DFT results

r2SCAN+rVV10 run on BaLi2SnTe4 (space group No. 121) finished: electron mass (in the ab plane) = 0.36 m_e, electron mass (along c) = 0.29 m_e
r2SCAN+U+rVV10 run on Br6CrCs2Tl (space group No. 225) finished: mean Bader charge (Cs) = 0.87 e, mean Bader charge (Tl) = 0.71 e, mean Bader charge (Cr) = 1.48 e, mean Bader charge (Br) = -0.66 e
DFT (r2SCAN) run on In2LaPt (space group No. 63) finished: permittivity at 633 nm (ε1) = 1.8, permittivity at 633 nm (ε2) = 24
DFT (r2SCAN) run on AgBiPd2 (space group No. 123) finished: interband ε2 (3 eV) = 11, interband ε2 (5 eV) = 6.5
DFT (r2SCAN) run on Y2CuSn (space group P21/m) finished: mean Bader basin volume (Y) = 18.4 Å³, mean Bader basin volume (Cu) = 25.3 Å³, mean Bader basin volume (Sn) = 37.0 Å³
r2SCAN+rVV10 run on niobium disulfide (space group No. 187) finished: resistivity times mean free path along worst axis = 123 ×10⁻¹⁶ Ω m², spin polarisation of current = 39 %
r2SCAN+U run on F3InMn (space group No. 40) finished: electron density of states mass = 0.95 m_e, effective density of conduction states at 300 K = 2.3e+19 per cm³, distance to the next conduction band of its spin = 0.58 eV, hole mass = 1.8 m_e, hole density of states mass = 2.7 m_e, effective density of valence states at 300 K = 1.1e+20 per cm³
DFT (r2SCAN) run on Al4C4Th (space group No. 87) finished: elastic constant (C16) = -15.3 GPa
DFT (r2SCAN) run on CaHfLa2P4 (space group No. 10) finished: colour CIELAB (L*) = 66, colour CIELAB (a*) = 0.00, colour CIELAB (b*) = 3, colour CIELAB (C*) = 3
DFT (r2SCAN) run on KP2Rh2 (space group No. 139) finished: interband ε2 (3 eV) = 11, interband ε2 (5 eV) = 4.3
hybrid DFT (HSE06) run on AgS3TlU (space group No. 63) finished: calculated band gap = 1.96 eV
DFT (r2SCAN) run on Co2IrZr6 (space group No. 71) finished: resistivity times mean free path along worst axis = 29.0 ×10⁻¹⁶ Ω m²
DFT (r2SCAN) run on ScCoIn2 (space group Cmcm) finished: magnetic moment = 0.00 μB per atom
DFT (r2SCAN) run on MoTa2V (space group No. 225) finished: magnetic moment = 0.00 μB per atom
r2SCAN+rVV10 run on Br6PbZr (space group No. 12) finished: electron mass within layers = 1.5 m_e, electron density of states mass = 3.4 m_e, effective density of conduction states at 300 K = 1.6e+20 per cm³, distance to the next conduction band = 0.10 eV, hole mass = 0.69 m_e, hole mass within layers = 0.48 m_e
DFT (r2SCAN) run on AlMg2N4Ta (space group No. 31) finished: distance to the next valence band = 0.00 eV